Computed values

1. Sn3Se4Te2 in #164, -0.8% [11-20] uniaxial strain: HSE06+D3(BJ) density of states within about 0.2 eV of the Fermi energy 0.075 states/eV per atom, ΔE vs. the undeformed cell 0.418 meV per atom, stress along the uniaxial loading direction (positive for tension) -0.589 GPa
2. WTiS2Te2 in #187, +1% [11-20] uniaxial strain: r2SCAN+rVV10 (remark: without LO-TO splitting) maximum zone-center phonon frequency (no LO-TO splitting) 368 cm^-1
3. AlGa2Ni2 in #164, biaxial ε∥ = +1%, (0001) plane: HSE06 hybrid DFT wavenumber of the lowest-lying optical phonon at the Brillouin zone centre (negative if imaginary) 148.3 cm^-1
4. SrAg2PbS4 in I-42m, -1.5% uniaxial strain along [100]: DFT (PBEsol) wavenumber of the lowest-lying optical phonon at the Brillouin zone centre (negative if imaginary) 50.45 cm^-1
5. ZrTiTa2Mo6 in Amm2, -0.5% biaxial strain in the (001) plane: PET-OMat-S (machine-learned potential) ΔE vs. the undeformed cell 0.613 meV per atom, mean in-plane normal stress in the tension-positive convention -1.156 GPa
6. InSn3N in #221: LDA (VWN) density of states within about 0.2 eV of the Fermi energy 0.489 states/eV per atom
7. ordered SrRu2Si1.5Ge0.5 in #38, pressurized to 10 GPa: HSE06 hybrid DFT density of states within about 0.2 eV of the Fermi energy 0.146 states/eV per atom
8. Sc3As2S in #71, pressurized to 15 GPa: HSE06 hybrid DFT density of states within about 0.2 eV of the Fermi energy 0.200 states/eV per atom
9. Ga2CuAgS2Te2 in #5: r2SCAN meta-GGA mass density 5.407 g/cm^3, mean nearest-neighbour distance 2.429 Å, a-axis length 8.177 Å, lattice constant b 11.33 Å, lattice constant c 5.752 Å, lattice angle β of the conventional cell 133.4 °
10. Cd5BeS4Se2 in #8: r2SCAN meta-GGA conduction-band effective mass 0.16 m0
11. Pt3CoO6 in #65: r2SCAN meta-GGA (remark: not the ground state) net spin moment 0.30 μ_B/atom
12. Nb4N2SnS in #187: r2SCAN meta-GGA mass density 7.738 g/cm^3, mean nearest-neighbour distance 2.335 Å, a-axis length 3.344 Å, lattice constant c 12.20 Å, mean N-site bond distance (CN = 6) 2.183 Å